Simulation summary

[detailed balance with unit sticking on rev-vdW-DF2] SiH3N(C(CH3)(NCH(CH3)2))(CH(CH3)2)(ads) on Si-term. CoSi2(111) (remark: this method missed its lab check on binding energies): log10(kd/s⁻¹) for desorption at 200 °C = 9.5, log10(kd/s⁻¹) for desorption at 300 °C = 11.1, log10(kd/s⁻¹) for desorption at 400 °C = 12.3
[detailed balance with unit sticking on rev-vdW-DF2] CH3CCH adsorbed on Si-terminated hexagonal MoSi2(10-11) (remark: this method missed its lab check on binding energies): log10(kd/s⁻¹) for desorption at 200 °C = -9.0, log10(kd/s⁻¹) for desorption at 300 °C = -4.3, log10(kd/s⁻¹) for desorption at 400 °C = -1.0
[detailed balance with unit sticking on RPBE//rev-vdW-DF2] AlBrCl2 adspecies on the Al termination of Al3Ti(110) (remark: the same calculation in rev-vdW-DF2 missed its lab check on binding energies): log10(kd/s⁻¹) for desorption at 200 °C = 4.7, log10(kd/s⁻¹) for desorption at 300 °C = 6.8, log10(kd/s⁻¹) for desorption at 400 °C = 8.2
[detailed balance with unit sticking on r²SCAN+rVV10//rev-vdW-DF2] SiHCl3 adsorbed on Si-terminated HfSi(210) (axes b < c < a) (remark: the same calculation in rev-vdW-DF2 missed its lab check on binding energies; some starts fell apart, so it may be short-lived): log10(kd/s⁻¹) for desorption at 200 °C = -1.2, log10(kd/s⁻¹) for desorption at 300 °C = 1.8, log10(kd/s⁻¹) for desorption at 400 °C = 4.0
[detailed balance with unit sticking on rev-vdW-DF2] CH3CH2I_ads on rhodium (111) (remark: this method missed its lab check on binding energies): log10(kd/s⁻¹) for desorption at 200 °C = 2.5, log10(kd/s⁻¹) for desorption at 300 °C = 4.8, log10(kd/s⁻¹) for desorption at 400 °C = 6.5
[detailed balance with unit sticking on rev-vdW-DF2] Rh(CH2CHCH2)3 adsorbed on Al/Rh-terminated RhAl(110) (remark: this method missed its lab check on binding energies): log10(kd/s⁻¹) for desorption at 200 °C = 9.3, log10(kd/s⁻¹) for desorption at 300 °C = 10.7, log10(kd/s⁻¹) for desorption at 400 °C = 11.6
[detailed balance with unit sticking on r²SCAN+rVV10//rev-vdW-DF2] Al(acac)(CH3)2 adsorbed on Al-terminated RuAl(100), acac: acetylacetonate (remark: the same calculation in rev-vdW-DF2 missed its lab check on binding energies): log10(kd/s⁻¹) for desorption at 200 °C = -7.6, log10(kd/s⁻¹) for desorption at 300 °C = -2.7, log10(kd/s⁻¹) for desorption at 400 °C = 0.7
[detailed balance with unit sticking on rev-vdW-DF2] Al(N(CH3)2)2(iPr-amd) adsorbed on Al/Ni-terminated NiAl(110), iPr-amd: N,N'-diisopropylacetamidinate (remark: this method missed its lab check on binding energies): log10(kd/s⁻¹) for desorption at 200 °C = 2.4, log10(kd/s⁻¹) for desorption at 300 °C = 5.9, log10(kd/s⁻¹) for desorption at 400 °C = 8.3
[detailed balance with unit sticking on rev-vdW-DF2] AlH2Cp adsorbed on Al/Co-terminated CoAl(110) (remark: this method missed its lab check on binding energies): log10(kd/s⁻¹) for desorption at 200 °C = -21.9, log10(kd/s⁻¹) for desorption at 300 °C = -14.7, log10(kd/s⁻¹) for desorption at 400 °C = -9.7
[detailed balance with unit sticking on rev-vdW-DF2] Al(C2H5)Br2 adspecies on the Al termination of Al3Ta(110) (remark: this method missed its lab check on binding energies): log10(kd/s⁻¹) for desorption at 200 °C = -4.4, log10(kd/s⁻¹) for desorption at 300 °C = -0.6, log10(kd/s⁻¹) for desorption at 400 °C = 2.0
[detailed balance with unit sticking on r²SCAN+rVV10//rev-vdW-DF2] EtCpH* on Co(0001), EtCpH: 1-ethylcyclopentadiene (remark: the same calculation in rev-vdW-DF2 missed its lab check on binding energies): log10(kd/s⁻¹) for desorption at 200 °C = -2.0, log10(kd/s⁻¹) for desorption at 300 °C = 1.6, log10(kd/s⁻¹) for desorption at 400 °C = 4.0
[detailed balance with unit sticking on optB88-vdW//rev-vdW-DF2] HCl_ads on iridium (111) (remark: the same calculation in rev-vdW-DF2 missed its lab check on binding energies): log10(kd/s⁻¹) for desorption at 200 °C = 11.3, log10(kd/s⁻¹) for desorption at 300 °C = 11.6, log10(kd/s⁻¹) for desorption at 400 °C = 11.9